AlCu2BS4 (space group I-4, No. 82), (100) surface, 10.1 Å film | r2SCAN | ionization energy: 5.8 eV
Ta2Nb3V2N7 (space group P3m1), P substituting for N (site 1 of 7), 4.76% P | r2SCAN | lattice constant a: 2.921 Å | lattice constant c: 19.86 Å | mean distance from the doped site to its 6 nearest neighbours: 2.346 Å | change in volume per atom: 2.338 %
CaMg2P2O8 (space group P-3), (10-11) surface, 7.7 Å film | r2SCAN | ionization energy: 6.8 eV
Nb2HfGe (space group Cmcm, No. 63), (001) surface, 6.1 Å film | r2SCAN | density of states within about 0.2 eV of the Fermi level: 1.047 states/eV per atom
In2Si2O7 (space group C2/m), Mn substituting for In, 1 in 6 | AK13 | net spin moment of the cell: 4 μB | largest spin moment on one atom: 3.864 μB
WRh2Co (space group Amm2), Al substituting for Co, 1 in 8 | r2SCAN | density of states within about 0.4 eV of the Fermi level: 0.576 states/eV per atom | spin polarisation near the Fermi level: 5.79 % | net spin moment of the cell: 8.489 μB | largest spin moment on one atom: 1.560 μB
WNi6Ga (space group P4/mmm), Si substituting for Ga, 1 in 4 | PET-OMat-S (machine-learned potential) | substitution energy: -0.1 eV
ZrHf2S3Se3 (space group P31m, No. 157), two-dimensional structure, 1 layer | HSE06+D3 | mean distance to the nearest neighbour: 2.581 Å | height between the outermost atoms: 2.993 Å | lattice constant a: 6.398 Å
SnPb3S4 (space group C2/m, No. 12), (010) surface, 8.3 Å film | r2SCAN | mean distance to the nearest neighbour: 2.687 Å | distance between the film's outermost nuclei: 6.627 Å | shortest distance between two atoms: 2.598 Å
Pb3SnZn2Rh8Fe2 (space group I4/mmm, No. 139) | MACE-MPA-0 (machine-learned potential) | shear modulus (Hill average): 36.35 GPa | Young's modulus (Hill average): 101.2 GPa | highest zone-centre vibration of the computed cell: 191.9 cm⁻¹ | energy of mixing from FeRh4ZnPb2 and FeRh4ZnSn2 in the P4/mmm structure: 6.475 meV/atom | Poisson's ratio (Hill average): 0.392 | longitudinal speed of sound in a polycrystal: 4.170 km/s
FeAgS2O8 (space group C2/m, No. 12), neutral oxygen self-interstitial (O_{i}), 36-atom cell | HSE06 (remark: not the ground state) | largest shift of a host atom: 0.870 Å
Ga2Ir3Fe (space group P4/mmm, No. 123), (101) surface, 8.5 Å film | r2SCAN (remark: doubtful: it includes the strain energy of another functional's geometry) | surface energy: 2.3 J/m²
YLu7N4Bi4 (space group I-42m, No. 121) | MACE-MPA-0 (machine-learned potential) | highest zone-centre vibration of the computed cell: 529.5 cm⁻¹ | energy of mixing from Y2NBi and Lu2NBi in the P4/nmm structure: 9.729 meV/atom
CuIrB (space group Fdd2, No. 43), (100) surface, 8.6 Å film | MS-PBEl | work function: 4.9 eV
Pd3Te2 (space group Cmcm, No. 63), (110) surface, 3.7 Å film | LDA | calculated band gap: 0.0 eV
Al2Ga3N2P3 (space group Cm, No. 8), oxygen dopant on a nitrogen site (O_{N}) (next to 2 Al and 2 Ga), 1 in 6 | r2SCAN | calculated widest gap near the Fermi level: 0.380 eV | calculated gap between filled and empty levels: 0.000 eV
Zn2AgBO4 (space group I-42m, No. 121), (100) surface, 4.7 Å film | HSE06 | calculated band gap: 2.5 eV
Al2NiPtCo4 (space group C2/m, No. 12) | PBEsol | density of states within about 0.4 eV of the Fermi level: 1.110 states/eV per atom | spin polarisation near the Fermi level: -52.97 % | largest spin moment on one atom: 1.353 μB
Mn2LaBSi2 (space group P4/mmm, No. 123) | LDA | density of states within about 0.4 eV of the Fermi level: 0.641 states/eV per atom | spin polarisation near the Fermi level: -18.41 % | largest spin moment on one atom: 1.205 μB
Au2TiHf (space group C2/m, No. 12) | PBEsol | density of states within about 0.4 eV of the Fermi level: 0.869 states/eV per atom | spin polarisation near the Fermi level: 12.71 % | shear modulus (Hill average): 39.99 GPa | Young's modulus (Hill average): 110.7 GPa | highest zone-centre vibration of the computed cell: 246.8 cm⁻¹ | largest spin moment on one atom: 0.768 μB
NiSeS (space group P213, No. 198), (001) surface, 14.2 Å film | PBEsol | work function: 4.9 eV
ZrHfH4S4 (space group C2/m, No. 12) | r²SCAN+D3(BJ) | mean distance from Hf to its 6 nearest neighbours: 2.538 Å | mean distance from Zr to its 6 nearest neighbours: 2.561 Å
NiY2F8 (space group C2/m, No. 12), (110) surface, 11.0 Å film | HSE06 | electron affinity: 1.6 eV
Co6TiSi6 (space group P-31m, No. 162) | PBEsol | density of states within about 0.4 eV of the Fermi level: 0.665 states/eV per atom | spin polarisation near the Fermi level: -1.29 % | largest spin moment on one atom: 0.225 μB